Simulation summary

Calculations on Al₃As₂N [I4̄m2] (+4.5% equibiaxial strain in (001), other strain components zero) with revM11 yield a theoretical bandgap of 5.75 eV.
Calculations on Ti3MoSi2 [Cmmm] with MS1 yield a mean density of states in a window of roughly ±0.2 eV centred on EF of 0.801 states/eV per atom.
Calculations on RbS₄TlY₂ [P6̄m2] (at the lattice parameters of RbY₂TlSe₄) with LDA yield a theoretical min. direct gap of 2.482 eV.
Calculations on F₆HgLi₂Mg [R3] with optB88-vdW yield a theoretical min. direct gap of 3.132 eV.
Calculations on CsK2I3 [P-3m1] with PBEsol yield an elastic stiffness coefficient c13 of 9.45 GPa, an elastic stiffness coefficient c33 of 15.90 GPa, an elastic stiffness coefficient c44 of 9.33 GPa, a νH of 0.292, a longitudinal wave velocity of the polycrystalline aggregate of 2.312 km s⁻¹ and a transverse elastic wave velocity in the polycrystal of 1.252 km s⁻¹.
With optB88-vdW, we obtain for Ru2PtAg [Pmmm] a ΔHf of 0.37 eV/atom.
Calculations on O₃Sr₂Zn [Immm] with r2SCAN+D3(BJ) yield a minimum optical phonon frequency ω_min at the Γ point (imaginary modes negative) of -200.4 cm⁻¹, a one-third of the trace of the high-frequency dielectric tensor of 4.064 and a directionally averaged long-wavelength refractive index of 2.016.
Calculations on HfN₄TaTi₂ [Pmmm] with r2SCAN+D3(BJ)-ATM (remark: doubtful: it includes the strain energy of another functional's geometry) yield a ΔHf of -1.75 eV/atom.
With GW (G0W0@HSE06), we obtain for OZn [P3m1] (biaxially strained by -2.4% in the (0001) plane) a theoretical bandgap of 2.98 eV. Experiment gives unstrained OZn (P63mc) a band gap of 3.37 eV (300 K).
With HSE06, we obtain for As₂B₃P₂Sb [P3m1] a theoretical bandgap of 0.00 eV.
With PBEsol, we obtain for GaPd₅Y [P4/mmm] a volume of 16.5 Å3/atom.
Calculations on Cu₂P₂PbSr [P3̄m1] with HSE06 yield a theoretical bandgap of 0.00 eV.
Calculations on AuNb₄ [I4/m] with PET-OMAD-S (machine-learned potential) yield a ΔHf of -0.05 eV/atom.
With r2SCAN, we obtain for Cs₂Te₅ [C2/m] a conduction-band effective mass of 0.31 mₑ.
Calculations on NTi₃ [R3̄c] with SevenNet-0 (machine-learned potential) (remark: without LO-TO splitting) yield a highest Γ-point phonon frequency of 458 cm⁻¹.
With PET-OMat-S (machine-learned potential), we obtain for Cl₆InLi₂Na [R3] (biaxially strained by -0.8% in the (101̄0) plane) a strain energy of 0.373 meV/atom and an average in-plane normal stress (+ tensile, − compressive) of -0.330 GPa.
Calculations on CsLaTe2 [P63/mmc] with HSE06 yield a theoretical bandgap of 2.32 eV.
Calculations on Ba₂In₂O₅ [C2/m] with PET-OMAD-S (machine-learned potential) yield a minimum optical phonon frequency ω_min at the Γ point (imaginary modes negative) of 81.81 cm⁻¹, an average κL at room temperature of 2.286 W/m·K and an orientation-averaged phonon thermal conductivity at room temperature for isotopically pure material of 2.288 W/m·K.
Calculations on Al4NAs3 [Amm2] with HSE03 yield a volume of 19.2 Å3/atom.
Calculations on Nb2ZnCl6 [C2/m] with r2SCAN+D3(BJ) yield a minimum optical phonon frequency ω_min at the Γ point (imaginary modes negative) of 78.94 cm⁻¹.
With LDA, we obtain for ScSi₂Ti₂ [P4/mbm] a ΔHf of -0.77 eV/atom.
Calculations on AgAsLi₂S₄ [I4̄2m] (biaxially strained by +3% in the (100) plane) with PBEsol yield a strain energy of 4.167 meV/atom and an average in-plane normal stress (+ tensile, − compressive) of 1.103 GPa.
Calculations on C₆MoNb₂TaTi₂ [C2] (biaxially strained by -1% in the (001) plane) with r2SCAN+rVV10+SOC yield a theoretical bandgap of 0.00 eV.
Calculations on Cu₂GeMgTe₄ [I4̄2m] (biaxially strained by +3% in the (001) plane) with MACE-MPA-0 (machine-learned potential) yield a strain energy of 7.836 meV/atom and an average in-plane normal stress (+ tensile, − compressive) of 1.423 GPa.